Crystal; Symmetry; Method; Remark; Mixing enthalpy with respect to I4/mmm TiAu3 and I4/mmm TiAg3 [meV atom⁻¹]
Ti2Ag5Au; Cmmm, No. 65; DFT (LDA); doubtful: it includes the strain energy of another functional's geometry; -3.422